Computed values

1. fluorite-type SrCl₂, under biaxial strain of -3% in the (001) plane: GW (G0W0@PBE) calculated band gap 7.59 eV [measured: unstrained SrCl2 (Fm-3m): band gap = 7.5 eV]
2. ZrSb2 (space group I4/mcm): DFT (PBEsol) density of states within about 0.2 eV of the Fermi level 0.184 states/eV per atom, Drude plasma energy (mean over directions) 1.533 eV, Drude plasma energy (in the basal plane) 1.467 eV, resistivity times mean free path, ρλ (mean over directions) 93.18 10⁻¹⁶ Ω m², resistivity times mean free path, ρλ (in the basal plane) 103.8 10⁻¹⁶ Ω m²
3. Cd1 Mg2 Te3 (space group Cmc2₁, no. 36): DFT (PBEsol) mean electronic relative permittivity 6.362, long-wavelength refractive index (mean over directions) 2.522
4. Ac1 Cu1 O1 Te1 (space group P4/nmm, no. 129), under biaxial strain of +2% in the (001) plane: MACE-MPA-0 (machine-learned potential) volume 22.3 Å³ per atom
5. Cd6ZnS7 (space group R3m): DFT (PBEsol) hole mass (harmonic mean over directions) 0.305 m_e, shear modulus (Hill average) 18.73 GPa, Young's modulus (Hill average) 51.11 GPa, elastic constant C11 91.77 GPa, elastic constant C12 48.67 GPa
6. Ag1 Cu1 Sc1 Zn1 (space group F4̄3m, no. 216): HSEsol elastic constant C44 40.58 GPa, Poisson's ratio (Hill average) 0.384, longitudinal speed of sound in a polycrystal 4.325 km/s, transverse speed of sound in a polycrystal 1.879 km/s, elastic Debye temperature 251.5 K
7. Ge4 Ni2 Ti1 Zr1 (space group P4mm, no. 99): MS0 density of states within about 0.2 eV of the Fermi level 0.650 states/eV per atom
8. As1 Co2 S2 Sb1 (space group P2₁, no. 4), ε_[001] = +1%, uniaxial: r2SCAN+rVV10 volume 15.4 Å³ per atom
9. F8 In1 Pd2 (space group C2/m, no. 12): hybrid DFT (HSE06) volume 14.3 Å³ per atom
10. MgPb3S3Se (space group R3m): PET-MAD-S 1.6 (machine-learned potential) shear modulus (Hill average) 27.76 GPa, Young's modulus (Hill average) 71.85 GPa, elastic constant C11 85.11 GPa, elastic constant C12 39.36 GPa, elastic constant C13 45.04 GPa, elastic constant C33 95.74 GPa
11. Al4 As2 In1 Sb3 (space group Cm, no. 8), ε_[010] = -2%, uniaxial: hybrid DFT (HSE06) calculated smallest direct gap 1.479 eV, energy relative to the unstrained cell 3.177 meV/atom, uniaxial stress, positive in tension -1.864 GPa
12. Ag1 Pt4 Ti5 (space group Pmmm, no. 47): MACE-MPA-0 (machine-learned potential) shear modulus (Hill average) 55.47 GPa, Young's modulus (Hill average) 150.5 GPa, highest zone-centre vibration of the computed cell 254.2 cm⁻¹, Poisson's ratio (Hill average) 0.357, longitudinal speed of sound in a polycrystal 4.599 km/s, transverse speed of sound in a polycrystal 2.170 km/s
13. Cd1 Zr5 (space group P4/mmm, no. 123): DFT (PBEsol) volume 21.8 Å³ per atom
14. Ga1 Mg1 Se2 Te2 Tl1 (space group C2, no. 5), sheared by +1.5% between the [001] and [010] axes: r2SCANh calculated band gap 1.30 eV
15. Br3 I1 La4 Pt4 (space group Cm, no. 8): rVV10 (remark: doubtful: two programs disagree under rVV10) mean electron effective mass 2.06 electron masses
16. Na2NiO2 (space group R-3m), on the lattice of Ag2NiO2: HISS (remark: doubtful: it relaxed to a cell whose proportions differ from the given one's by over 8%) net magnetic moment 0.39 μB per atom